First-principles data

| compound | space group | system | theory | remark | result | experiment |
|---|---|---|---|---|---|---|
| Sr2F3Cl | R3m | (11-20) surface, 4.2 Å film | PBEsol+D3(BJ) | - | ionisation energy 6.43 eV | - |
| (11-20) CSi3 surface | P3m1 | thickness t = 3.4 Å | LDA | doubtful: it includes the strain energy of another functional's geometry | surface energy 0.75 J m⁻² | - |
| Ba2PCl | R-3m | neutral antisite chlorine on the phosphorus sublattice, 28-atom simulation cell, with respect to the elemental phases | MACE-MPA-0 (machine-learned potential) | - | defect formation energy -1.21 eV | - |
| SrCaPb2O6 | I-42m | - | PBEsol | - | atomic volume 14.4 Å³ per atom | - |
| Ga2Al3As3Sb2 | Cm | - | PBE | without LO-TO splitting | maximum zone-center phonon frequency (no LO-TO splitting) 340 cm-1 | - |
| LuYIr6B2C2 | P-6m2 | - | PBE | - | crystallographic density Dx 15.26 g/cm3; mean nearest-neighbor separation 2.364 Å; lattice parameter along the a axis 5.391 Å; unit-cell edge length c 6.324 Å; mean bond length at the B site for 6-fold coordination 2.218 Å; mean bond length at the C site for 6-fold coordination 2.218 Å | - |
| Ta4Nb2CN2 | P1 | - | PBEsol | - | atomic volume 13.3 Å³ per atom | - |
| (10-10) MgPdO2 surface | R-3m | thickness t = 3.5 Å | PBEsol | - | mean density of states in a window of roughly ±0.2 eV centred on EF 0.738 states/eV per atom | - |
| (010) Sb4Te3Se3 surface | Cm | thickness t = 8.3 Å | PBE | doubtful: it includes the strain energy of another functional's geometry | surface energy 0.25 J m⁻² | - |
| (010) NaLiAl2O4 surface | C2/m | thickness t = 4.3 Å | PBEsol | - | mean nearest-neighbor separation 1.900 Å; distance between the top and bottom atomic planes of the slab 3.543 Å; shortest interatomic distance d_min 1.743 Å | - |
| CuCo2S4 | Fd-3m | Si substituting for Co, 25% Si | LAK | - | mean density of states in a window of roughly ±0.4 eV centred on EF 0.380 states/eV per atom | - |
| HfZrTi2O8 | Pm | - | PBEsol | - | lattice parameter along the a axis 6.213 Å; length of lattice vector b 3.882 Å; unit-cell edge length c 9.245 Å | - |
| (110) zinc-blende hafnium monocarbide surface | F-43m | thickness t = 8.8 Å | PBE | doubtful: it includes the strain energy of another functional's geometry | surface energy 1.96 J m⁻² | HfC (phase not stated): mean surface energy = 2.13 J/m² (1723 K, multiphase equilibrium) |
| (001) pyrite-type germanium oxide surface | - | thickness t = 4.8 Å | r²SCAN | - | CBM depth below vacuum 6.32 eV | - |
| TaWS2Se2 | P3m1 | phosphorus substitutional on sulfur (next to 3 W), with 25% phosphorus | LDA | - | mean density of states in a window of roughly ±0.4 eV centred on EF 0.253 states/eV per atom | - |
| 2H-barium manganite | P63/mmc | - | PBEsol | - | magnetization M 0.60 μB/atom | - |
| zinc tin antimonide (ZnSnSb2) | - | (110)-oriented film, ~9 Å thick, outermost Sb replaced by As | r²SCAN | - | CBM depth below vacuum 4.48 eV | - |
| Cd2AsBr | P3m1 | (11-20) surface, 6.2 Å film | PBEsol | - | CBM depth below vacuum 4.72 eV | - |
| La2Zn6Sn2Ge | Amm2 | - | r²SCAN | - | atomic volume 21.0 Å³ per atom | - |
| Hf3Zr3SiC2N3 | Cm | (010) surface, 5.0 Å film | PET-OMAD-S (machine-learned potential) | - | surface energy 3.40 J m⁻² | - |
| nickel monoaluminide (NiAl) | - | (110)-oriented film, slab thickness of about 8 Å | revPBE | - | work function φ 4.62 eV | - |
| akimotoite (MgSiO3) | R-3 | (0001) surface, 9.1 Å film | PBEsol | - | ionisation energy 5.16 eV | - |
| (100) Hg2MgS2Se surface | I-4m2 | thickness t = 6.3 Å | PW91 | - | ionisation energy 5.45 eV | - |
| K2Te | Fm-3m | (111) surface, 14.3 Å film | r²SCAN | - | calculated Eg 2.55 eV | - |